Calculated properties

LDA on r²SCAN+rVV10 geometries gives an unsupported 6-cation-layer Hf0.5Zr0.5O2 (001) slab cleaved from the tetragonal P42/nmc phase (cations ordered in alternating Hf and Zr planes, 3 H2O added to each face of the 26 Å² surface cell, Miller indices for a 3.6 × 3.6 × 5.2 Å cell) (remark: the same calculation in r2SCAN+rVV10 missed its lab check; the film left that phase as it relaxed, and what it became depends on the search) an energy of adsorption on the initially bare film, per H2O (negative when energetically favoured) of -1.505 eV.
r²SCAN on r²SCAN+rVV10 geometries predicts that a free-standing (001) slab of polar orthorhombic (Pca21) ZrO2 with 2 cation layers (polar along c, each face carrying 2 H2O per 27 Å² cell, with 1 H⁺ fewer on the positive face and 1 more on the negative face) (remark: not checked against measurements; rough, as the bare film leaves this phase) has a ΔE_ads per cell for H2O on the clean film (negative for exothermic adsorption) of -5.104 eV.
r²SCAN on r²SCAN+rVV10 geometries gives a free-standing (001) slab of polar orthorhombic (Pca21) HfO2 with 6 cation layers (polarization along c, 1 Cl⁻ adsorbed on the positive surface and 1 H⁺ on the negative surface per 26 Å² cell) (remark: not checked against measurements; rough, as the bare film leaves this phase) an E_ads per charge pair put on the faces of the bare film by taking up HCl (negative if favourable) of -0.968 eV.
r²SCAN+rVV10 predicts that a freestanding anatase-phase (I41/amd) TiO2 nanosheet with (001) faces and 6 cation layers (1 adsorbed NH3 per face in a 2×2 cell (57 Å²)) has an energy of adsorption on the initially bare film, per NH3 (negative when energetically favoured) of -1.176 eV.
one-shot HSE06 on r²SCAN+rVV10 orbitals and geometries gives a substrate-free film of 2 cation layers cut parallel to (0001) from a wurtzite-type GaN crystal (P63mc) (3 H⁺ on the negative surface balanced by as many OH⁻ on the positive surface, adsorbed in a 35 Å² (2×2) cell) (remark: not checked against measurements; rough, as the bare film leaves this phase) an E_ads per charge pair put on the faces of the bare film by taking up H2O (negative if favourable) of -1.477 eV.